First-principles data

1. cubic Sc<sub>3</sub>BiO(211) [Pm-3m]: r2SCAN+rVV10 surface energy 0.9 J/m²
2. tetragonal Ga<sub>4</sub>SnSb<sub>2</sub>Te [I-4], temperature: 900, bands: hse06, carriers: electrons, doping: 19: strained cells' levels (r2SCAN, without spin-orbit coupling) electrons' deformation potential 5.2 eV
3. YSbO4 [P-1], (10-2) surface: r²SCAN surface energy 1.4 J/m²
4. triclinic KLi<sub>3</sub>PbO<sub>4</sub>(120) [P-1]: r²SCAN surface energy 0.6 J/m²
5. β′-MgAg(110): r²SCAN surface energy 0.9 J/m²
6. orthorhombic NbCoAs [Pnma]: r²SCAN shear modulus 97 GPa, Young's modulus 253 GPa
7. cubic PtP<sub>3</sub> [Im-3]: Eliashberg theory (on r2SCAN's linear response, with PBEsol's spin-orbit correction) coherence length without defects in r2SCAN, with any correction for spin-orbit coupling 36 nm, product of λ and the phonons' mean square energy in r2SCAN, with any correction for spin-orbit coupling 870 meV², logarithmic mean energy of the phonons that couple in r2SCAN, with any correction for spin-orbit coupling 28.7 meV
8. orthorhombic BaSrPb<sub>2</sub>O<sub>6</sub> [Pmc2<sub>1</sub>]: r²SCAN shear modulus 56 GPa, Young's modulus 146 GPa
9. orthorhombic Rb<sub>2</sub>PtAs<sub>2</sub> [Cmcm]: r2SCAN+rVV10 bulk modulus 24 GPa
10. Na2Ti2O5 [C2/m]: HSE06 calculated least direct gap 5.11 eV, density 2.99 g/cm³, energy above competing phases 30 meV/atom [expt.: Na2Ti2O5 (orthorhombic): density 3.42 g/cm³]
11. orthorhombic KGaTe [Imma]: r²SCAN formation energy -0.7 eV per atom
12. orthorhombic YFe<sub>5</sub>B<sub>2</sub> [Immm]: r2SCAN, for the best-conducting or the mean polarisation (remark: above a zero of ε1 at 1.01 eV that is too damped to count) energy of the lowest plasmon for the best-conducting or the mean polarisation 18.12 eV
13. monoclinic CsPdBi [P2<sub>1</sub>/m]: r2SCAN+rVV10 density 7.15 g/cm³, energy above competing phases 45 meV/atom, cohesive energy 2.98 eV/atom, states at Fermi level 0.22 per eV per atom
14. tetragonal ScTi<sub>4</sub>N<sub>4</sub> [I4/m]: r²SCAN net magnetic moment 0.0 μB per atom
15. Al2VO5 [Cmcm]: r2SCAN with the gap of HSE06, with independent particles film's extinction coefficient k at 248 nm 0.22, film's refractive index n at 248 nm 2.40
16. CaFe3O5 [Cmcm], temperature: 300: r2SCAN+U share of the heat-carrying phonons' scattering that is by four-phonon collisions at 300 K by the Boltzmann equation in r2SCAN+U 8.4 %, free path beyond which half of the heat is carried at 300 K by the Boltzmann equation in r2SCAN+U 22.6 nm
17. monoclinic zirconium trisulfide [P2<sub>1</sub>/m]: HSE06 calculated band gap 1.9 eV [expt.: optical gap 2.2 eV (ZrSe3 type, optical absorption)]
18. tetragonal CaIr<sub>4</sub>Si<sub>3</sub> [P4/mmm]: r²SCAN formation energy -0.8 eV per atom
19. orthorhombic Sc<sub>4</sub>Sb<sub>3</sub>S [Cmmm]: r2SCAN+rVV10, with independent particles film's extinction coefficient k at 248 nm 1.99, film's refractive index n at 248 nm 1.93
20. orthorhombic NaH<sub>2</sub>AsO<sub>4</sub>·H<sub>2</sub>O [P2<sub>1</sub>2<sub>1</sub>2<sub>1</sub>]: r²SCAN net magnetic moment 0.0 μB per atom
21. cubic Ti<sub>4</sub>Rh<sub>7</sub>Ge<sub>6</sub> [Im-3m]: linear response in r2SCAN electron-phonon coupling λ 0.30
22. trigonal Fe<sub>2</sub>Co<sub>3</sub>Ge(01-12) [P-3m1]: r²SCAN work function 4.8 eV
23. orthorhombic Mn<sub>4</sub>FeGa [Amm2]: r²SCAN (remark: the magnetic order is undecided) net magnetic moment 0.0 μB per atom
24. skutterudite As12CeRu4: r²SCAN formation energy -0.5 eV per atom